Q: What does transition-state theory on optB88-vdW//r2SCAN+rVV10 give for the reaction [C4H9S]* + Ru(tmm)(CO)3 → [C4H9S]Ru(tmm)(CO)2* + CO (Ru(tmm)(CO)3 = tricarbonyl(trimethylenemethane)ruthenium) at a full inhibitor layer of butanethiol (bound by BuSH + NH2* → C4H9S* + NH3; 3.4 per nm²), less one molecule per cell, on Si(100)-(2×1) with one Si–NH2 and one Si–H per dimer and all Si–NH2 sites along the same edge of the row (1.18 nm² cell, gas at 10 Pa) (remark: not checked against measurements; an unconfirmed saddle; with estimated vibrations)?
A: The Arrhenius activation energy referenced to the adsorbed state at 250 °C is 1.75 eV, the log10 of the first-order rate constant for reaction of the adsorbed species, in s⁻¹, at 250 °C is -3.2, the log10 of the rate constant of the reverse reaction in s⁻¹ at 250 °C is 9.0 and the log10 of the reactive sticking coefficient at 250 °C is -13.9.

Q: What does transition-state theory on optB88-vdW//r2SCAN+rVV10 give for the reaction [C5H7O2]* + Mo(C6H6)2 → [C5H7O2]Mo(C6H6)* + C6H6 at a full inhibitor layer of acetylacetone (enol) (bound by Hacac + NH2* → C5H7O2* + NH3; 3.4 per nm²) on amorphous Si3N4 with 4.3×10¹⁴ cm⁻² NH2 and 4.3×10¹⁴ cm⁻² NH (1.16 nm² cell, gas at 10 Pa) (remark: not checked against measurements; from a constrained structure, not a true saddle; its edge-sharing tetrahedra may be unusually reactive; one patch of a glass that a learned potential made; the slab has a lower form; the top may be a constrained point on the way into the layer; with estimated vibrations)?
A: The Arrhenius activation energy referenced to the adsorbed state at 250 °C is 1.53 eV and the log10 of the first-order rate constant for reaction of the adsorbed species, in s⁻¹, at 250 °C is -2.5.

Q: What does transition-state theory on rev-vdW-DF2//r2SCAN+rVV10 give for the reaction Ru(tmm)(CO)3 → Ru(tmm)(CO)2* + CO* (Ru(tmm)(CO)3 = tricarbonyl(trimethylenemethane)ruthenium) at a full inhibitor layer of phenylphosphonic acid (bound by PhPO3H2 → PC6H6O3* + ½ H2; 4.5 per nm²) on bare TiN(100) (1.78 nm² cell, gas at 10 Pa) (remark: not checked against measurements; from a constrained structure, not a true saddle; its electronic state is in doubt; with estimated vibrations)?
A: The Arrhenius activation energy referenced to the adsorbed state at 250 °C is 4.53 eV and the log10 of the first-order rate constant for reaction of the adsorbed species, in s⁻¹, at 250 °C is -32.4.

Q: What does transition-state theory on HSE06-D3(BJ)//r2SCAN+rVV10 give for the reaction O-H* + RuO4 → O-RuO3(OH)* on rutile SnO2(110) with 4.7 nm⁻² terminal OH and 4.7 nm⁻² bridging OH (1.29 nm² cell, gas at 10 Pa) (remark: r2SCAN+rVV10 missed its lab check on sticking probabilities; sensitive to the slab's thickness)?
A: The Arrhenius activation energy referenced to the adsorbed state at 250 °C is 1.19 eV, the log10 of the first-order rate constant for reaction of the adsorbed species, in s⁻¹, at 250 °C is -0.5 and the log10(r_fwd / s⁻¹) per site at 250 °C, reverse reaction neglected is -7.7.

Task: estimate the transition-state theory on optB88-vdW//r2SCAN+rVV10 result for the reaction InCp → C5H4In* + H* (by C-H scission; InCp = (cyclopentadienyl)indium) at a full inhibitor layer of (dimethylamino)trimethylsilane (bound by SiMe3(NMe2) → SiC5H14N* + ½ H2; 2.0 per nm²) on clean Mo(110) (1.54 nm² cell, gas at 10 Pa) (remark: not checked against measurements; a higher saddle may lie on the way; from a constrained structure, not a true saddle; the inhibitors move aside, over an unknown barrier; the top may be a constrained point on the way into the layer; with estimated vibrations).
Answer: Arrhenius activation energy referenced to the adsorbed state at 250 °C 0.55 eV, log10 of the first-order rate constant for reaction of the adsorbed species, in s⁻¹, at 250 °C 6.7, log10 of the rate constant of the reverse reaction in s⁻¹ at 250 °C -2.9 and log10 of the reactive sticking coefficient at 250 °C -5.5

Task: estimate the transition-state theory on optB88-vdW//r2SCAN+rVV10 result for the reaction Ru(PhEt)(Et-chd) → Ru(PhEt)* + Et-chd* (Ru(PhEt)(Et-chd) = (1-ethyl-1,4-cyclohexadiene)(ethylbenzene)ruthenium) on clean Co(0001) (1.47 nm² cell, gas at 10 Pa) (remark: r2SCAN+rVV10 missed its lab check on sticking probabilities; from a constrained structure, not a true saddle; the adsorbed molecule has a nearly broken bond; with estimated vibrations).
Answer: Arrhenius activation energy referenced to the adsorbed state at 250 °C 1.01 eV and log10 of the first-order rate constant for reaction of the adsorbed species, in s⁻¹, at 250 °C 5.0

Task: estimate the transition-state theory on rev-vdW-DF2//r2SCAN+rVV10 result for the reaction [C4H10O3Si]H* + Hf(NMe2)4 → [C4H10O3Si]Hf(NMe2)3* + HNMe2 (Hf(NMe2)4 = tetrakis(dimethylamido)hafnium) at a full inhibitor layer of butyltrihydroxysilane (bound by Si(nBu)(OH)3 + OH* → SiC4H11O3* + H2O; 4.2 per nm²), less one molecule per cell, on amorphous HfO2 with 6.7 OH per nm² (1.19 nm² cell, gas at 10 Pa) (remark: not checked against measurements; one patch of a glass that a learned potential made; the reference layer relaxed to a lower form; with estimated vibrations).
Answer: Arrhenius activation energy referenced to the adsorbed state at 250 °C 0.18 eV, log10 of the first-order rate constant for reaction of the adsorbed species, in s⁻¹, at 250 °C 8.7, log10 of the rate constant of the reverse reaction in s⁻¹ at 250 °C 7.8 and log10 of the reactive sticking coefficient at 250 °C -3.0

Q: What does transition-state theory on rev-vdW-DF2//r2SCAN+rVV10 give for the reaction Ru(EtCp)2 → C14H17Ru* + H* (by C-H scission, on the surface's metal atoms; Ru(EtCp)2 = bis(ethylcyclopentadienyl)ruthenium) at a full inhibitor layer of (dimethylamino)trimethylsilane (bound by SiMe3(NMe2) → SiC3H9* + C2H6N*; 1.1 per nm²) on Ru(0001) with O adatoms occupying 25% of the hcp hollow sites in a (2×2) array (1.76 nm² cell, gas at 10 Pa) (remark: not checked against measurements; the inhibitors move aside, over an unknown barrier; with estimated vibrations)?
A: The Arrhenius activation energy referenced to the adsorbed state at 250 °C is 1.08 eV, the log10 of the first-order rate constant for reaction of the adsorbed species, in s⁻¹, at 250 °C is 3.7, the log10 of the rate constant of the reverse reaction in s⁻¹ at 250 °C is 5.6 and the log10 of the reactive sticking coefficient at 250 °C is -7.7.

Task: estimate the transition-state theory on optB88-vdW//r2SCAN+rVV10 result for the reaction HfCp(NMe2)3 → Hf(NMe2)3* + C5H5* (HfCp(NMe2)3 = (cyclopentadienyl)tris(dimethylamido)hafnium) on clean Cu(100) (1.01 nm² cell, gas at 10 Pa) (remark: r2SCAN+rVV10 missed its lab check on sticking probabilities; a higher saddle may lie on the way; crowded by its periodic images; the adsorbed molecule has a nearly broken bond; with estimated vibrations).
Answer: Arrhenius activation energy referenced to the adsorbed state at 250 °C 0.79 eV, log10 of the first-order rate constant for reaction of the adsorbed species, in s⁻¹, at 250 °C 3.2 and log10(r_fwd / s⁻¹) per site at 250 °C, reverse reaction neglected 0.7

Task: estimate the transition-state theory on HSE06-D3(BJ)//r2SCAN+rVV10 result for the reaction F* + MoOCl4 → Cl* + MoOFCl3 on amorphous SiO2 with 4.1 F per nm² (1.45 nm² cell, gas at 10 Pa) (remark: r2SCAN+rVV10 missed its lab check on sticking probabilities; a higher saddle may lie on the way; one patch of a glass that a learned potential made; the slab has a lower form).
Answer: Arrhenius activation energy referenced to the adsorbed state at 250 °C 1.44 eV, log10 of the first-order rate constant for reaction of the adsorbed species, in s⁻¹, at 250 °C -1.8, log10 of the rate constant of the reverse reaction in s⁻¹ at 250 °C 5.6 and log10 of the reactive sticking coefficient at 250 °C -11.4

Q: What does transition-state theory on ωB97M-V//r2SCAN+rVV10 give for the reaction Mo(CO)6 → Mo(CO)5* + CO on Ge(100)-(2×1), with one H on each dimer atom (1.28 nm² cell, gas at 10 Pa) (remark: r2SCAN+rVV10 missed its lab check on sticking probabilities)?
A: The Arrhenius activation energy referenced to the adsorbed state at 250 °C is 1.29 eV, the log10 of the first-order rate constant for reaction of the adsorbed species, in s⁻¹, at 250 °C is 1.2, the log10 of the rate constant of the reverse reaction in s⁻¹ at 250 °C is 5.6 and the log10 of the reactive sticking coefficient at 250 °C is -11.3.

Q: What does transition-state theory on r2SCAN+rVV10 give for the reaction [C4H9S]* + MoO2Cl2 → Cl* + [C4H9S]MoO2Cl at a full inhibitor layer of butanethiol (bound by BuSH → C4H9S* + ½ H2; 6.5 per nm²) on clean NiAl (110) facet (0.92 nm² cell, gas at 10 Pa) (remark: not checked against measurements; a lower path may exist; an inhibitor lifts off the surface, over an unknown barrier; from a constrained structure, not a true saddle; includes a rearrangement of the surface; the top may be a constrained point on the way into the layer; with estimated vibrations)?
A: The Arrhenius activation energy referenced to the adsorbed state at 400 °C is 1.42 eV, the log10 of the pre-exponential factor for the reaction from the adsorbed state in s⁻¹ at 400 °C is 11.6, the log10 of the first-order rate constant for reaction of the adsorbed species, in s⁻¹, at 400 °C is 0.9 and the log10 of the reactive sticking coefficient at 400 °C is -11.9.

Q: What does transition-state theory on optB88-vdW//r2SCAN+rVV10 give for the reaction C2H3O2* + H2O → AcOH + OH* at a full inhibitor layer of acetic acid (bound by AcOH → C2H3O2* + ½ H2; 7.2 per nm²) on bare Pt(111) (1.67 nm² cell, gas at 10 Pa) (remark: r2SCAN+rVV10 missed its lab check on layers' densities and losses; a higher saddle may lie on the way; includes a rearrangement of the surface)?
A: The Arrhenius activation energy referenced to the adsorbed state at 250 °C is 0.67 eV and the log10 of the first-order rate constant for reaction of the adsorbed species, in s⁻¹, at 250 °C is 5.7.

Q: What does transition-state theory on optB88-vdW//r2SCAN+rVV10 give for the reaction O-H* + Ru(tmm)(CO)3 → O-Ru(CO)3(tmm·H)* (Ru(tmm)(CO)3 = tricarbonyl(trimethylenemethane)ruthenium) at a full inhibitor layer of bis(dimethylamino)dimethylsilane (bound by SiMe2(NMe2)2 + H* → SiC4H12N* + C2H7N; 2.0 per nm²), less one molecule per cell, on amorphous MoO3 surface bearing 4.1 OH groups per square nanometer, a model of the native oxide on Mo metal (1.46 nm² cell, gas at 10 Pa) (remark: not checked against measurements; an unconfirmed saddle; one patch of a glass that a learned potential made; with estimated vibrations)?
A: The Arrhenius activation energy referenced to the adsorbed state at 250 °C is 1.29 eV, the log10 of the first-order rate constant for reaction of the adsorbed species, in s⁻¹, at 250 °C is -0.2, the log10 of the rate constant of the reverse reaction in s⁻¹ at 250 °C is -4.2 and the log10 of the reactive sticking coefficient at 250 °C is -7.8.

Q: What does transition-state theory on optB88-vdW//r2SCAN+rVV10 give for the reaction O-H* + MoOCl4 → O-MoOCl3* + HCl on Si0.5Ge0.5(100) with Si–Ge dimers each carrying OH on the Si and H on the Ge, the OH alternating sides along the row (1.22 nm² cell, gas at 10 Pa) (remark: r2SCAN+rVV10 missed its lab check on sticking probabilities; an electron probably moves on adsorption; one random arrangement of the alloy)?
A: The Arrhenius activation energy referenced to the adsorbed state at 250 °C is 0.73 eV and the log10 of the first-order rate constant for reaction of the adsorbed species, in s⁻¹, at 250 °C is 4.9.

Task: estimate the transition-state theory on rev-vdW-DF2//r2SCAN+rVV10 result for the reaction Hf(NMe2)4 → C8H23HfN4* + H* (by C-H scission, on the surface's metal atoms; Hf(NMe2)4 = tetrakis(dimethylamido)hafnium) on bare β-Mo2N(001) (1.44 nm² cell, gas at 10 Pa) (remark: this method missed its lab check on sticking probabilities; its electronic state is in doubt; r2SCAN+rVV10's magnetism here may be an artefact; the slab has a lower form).
Answer: Arrhenius activation energy referenced to the adsorbed state at 250 °C 0.47 eV, log10 of the first-order rate constant for reaction of the adsorbed species, in s⁻¹, at 250 °C 8.2, log10 of the rate constant of the reverse reaction in s⁻¹ at 250 °C 5.1 and log10 of the reactive sticking coefficient at 250 °C 0.0